Formula & Space group & Case & Method & Result & observed \\
\hline
rhombohedral Sc$_{2}$CHF & R$\bar{3}$m & - & r2SCAN+rVV10 & density 3.42 g/cm³; energy above competing phases 16 meV/atom; cohesive energy 5.61 eV/atom & - \\
orthorhombic AlCuYP & Pmmn & - & r2SCAN+rVV10 & density 4.77 g/cm³; energy above competing phases 47 meV/atom; cohesive energy 4.95 eV/atom; states at Fermi level 0.15 per eV per atom & - \\
rhombohedral Co$_{4}$MnTiGe$_{2}$ & R$\bar{3}$m & - & r²SCAN & density 8.46 g/cm³; energy above competing phases 9 meV/atom; cohesive energy 4.71 eV/atom; states at Fermi level 0.24 per eV per atom & - \\
triclinic Sn$_{3}$Sc$_{2}$Ba & P$\bar{1}$ & - & r²SCAN & density 5.48 g/cm³; energy above competing phases 75 meV/atom; cohesive energy 3.99 eV/atom; states at Fermi level 0.48 per eV per atom & - \\
triclinic TaY$_{2}$Te$_{5}$ & P$\bar{1}$ & - & r2SCAN+rVV10 & density 6.34 g/cm³; energy above competing phases 64 meV/atom; cohesive energy 4.84 eV/atom; states at Fermi level 0.36 per eV per atom & - \\
SnSi6 & C2/m & - & r²SCAN & density 3.15 g/cm³; cohesive energy 4.42 eV/atom; states at Fermi level 0.065 per eV per atom & - \\
hexagonal Bi$_{3}$InZn$_{3}$ & P$\bar{6}$2m & - & r2SCAN+rVV10 & density 9.35 g/cm³; energy above competing phases 210 meV/atom; cohesive energy 1.99 eV/atom; states at Fermi level 0.40 per eV per atom & - \\
yttrium monoaluminate perovskite & - & - & r²SCAN & density 5.35 g/cm³; energy above competing phases -2 meV/atom; cohesive energy 6.89 eV/atom & density 5.35 g/cm³ (orthorhombic, single crystal, undoped) \\
LiAlV2O4 & P2/m & - & r2SCAN+U & density 4.67 g/cm³; energy above competing phases 94 meV/atom & - \\
orthorhombic Sn$_{5}$Co$_{4}$ & Pnma & - & r²SCAN & density 8.58 g/cm³; energy above competing phases 72 meV/atom; cohesive energy 3.84 eV/atom; states at Fermi level 0.38 per eV per atom & - \\
MoCo2Pt & I-4m2 & - & r²SCAN & density 13.01 g/cm³; energy above competing phases 116 meV/atom; cohesive energy 5.25 eV/atom; states at Fermi level 0.52 per eV per atom & - \\
Cs2LiCu3F12 & R-3m & - & r2SCAN+U & density 4.43 g/cm³; energy above competing phases -25 meV/atom & - \\
GeN & P21/m & - & r²SCAN & density 5.26 g/cm³; energy above competing phases 73 meV/atom; cohesive energy 4.40 eV/atom; states at Fermi level 0.06 per eV per atom & - \\
trigonal Sn$_{2}$PtLi & P$\bar{3}$m1 & without spin polarization & r²SCAN & density 7.86 g/cm³; cohesive energy 3.82 eV/atom; states at Fermi level 0.453 per eV per atom & - \\
orthorhombic Cr$_{2}$PbBaO$_{5}$ & Pca2$_{1}$ & - & r2SCAN+U & density 6.43 g/cm³; energy above competing phases 34 meV/atom & - \\
tetragonal Al$_{2}$MoTi$_{5}$ & I4/mmm & - & r²SCAN & density 4.95 g/cm³; energy above competing phases 48 meV/atom; cohesive energy 4.81 eV/atom; states at Fermi level 0.72 per eV per atom & - \\
FeTaO4 & Pca21 & - & r²SCAN & density 7.55 g/cm³; cohesive energy 6.49 eV/atom & - \\
tetragonal AlYAs$_{2}$ & I4$_{1}$/amd & - & r2SCAN+rVV10 & density 5.07 g/cm³; energy above competing phases 307 meV/atom; cohesive energy 4.46 eV/atom; states at Fermi level 0.03 per eV per atom & - \\
cubic Sr$_{4}$S$_{3}$ & Pm$\bar{3}$m & - & r²SCAN & density 3.36 g/cm³; energy above competing phases 62 meV/atom; cohesive energy 4.34 eV/atom; states at Fermi level 0.08 per eV per atom & - \\
rhombohedral Tc$_{3}$ScCu$_{3}$SmO$_{12}$ & R$\bar{3}$ & - & r2SCAN+U+rVV10 & density 6.75 g/cm³ & - \\
CsFe2P4 & I4/mmm & - & GGA-PBEsol & density 4.99 g/cm³; energy above competing phases 315 meV/atom; states at Fermi level 0.44 per eV per atom & - \\
orthorhombic Cu$_{2}$TaSrAs$_{3}$ & Cmce & - & r²SCAN & density 6.53 g/cm³; energy above competing phases 89 meV/atom; cohesive energy 4.28 eV/atom; states at Fermi level 0.20 per eV per atom & - \\
monoclinic MgSb$_{5}$ & C2/m & - & r2SCAN+rVV10 & density 5.90 g/cm³; cohesive energy 2.64 eV/atom; states at Fermi level 0.192 per eV per atom & - \\
orthorhombic Hf$_{2}$NiO$_{6}$ & P2$_{1}$2$_{1}$2$_{1}$ & - & r2SCAN+U & density 8.91 g/cm³; energy above competing phases 116 meV/atom & - \\
triclinic Au$_{5}$Ge$_{2}$As$_{3}$ & P1 & - & r2SCAN+rVV10 & density 10.99 g/cm³; energy above competing phases 44 meV/atom; cohesive energy 3.66 eV/atom; states at Fermi level 0.11 per eV per atom & - \\
orthorhombic MoZn$_{2}$O$_{5}$ & Pnnm & - & r²SCAN & density 4.33 g/cm³; energy above competing phases 77 meV/atom; cohesive energy 4.67 eV/atom & - \\
trigonal BiSn$_{2}$Al & P3m1 & - & r2SCAN+rVV10 & density 5.88 g/cm³; energy above competing phases 20 meV/atom; cohesive energy 3.29 eV/atom; states at Fermi level 0.04 per eV per atom & - \\
tetragonal triuranium silicide (U$_{3}$Si) & I4/mmm & - & GGA-PBEsol & density 16.76 g/cm³; energy above competing phases 8 meV/atom; states at Fermi level 2.05 per eV per atom & U3Si (body-centered tetragonal, I4/mcm): density 15.58 g/cm³ (X-ray diffraction) \\
triclinic MoSr$_{2}$OS$_{3}$ & P$\bar{1}$ & - & r²SCAN & density 4.05 g/cm³; energy above competing phases 132 meV/atom; cohesive energy 4.95 eV/atom & - \\
MnO & Pca21 & - & r2SCAN+U & density 4.31 g/cm³; energy above competing phases 28 meV/atom & MnO (Fm-3m): density 5.39 g/cm³ (single crystal, 298 K) \\
orthorhombic NbHf$_{2}$Li$_{2}$N$_{5}$ & Cmcm & without spin polarization & r²SCAN & density 7.93 g/cm³; cohesive energy 6.09 eV/atom & - \\
tetragonal SnRhMnMg & I$\bar{4}$m2 & - & r²SCAN & density 7.53 g/cm³; cohesive energy 3.77 eV/atom; states at Fermi level 0.241 per eV per atom & - \\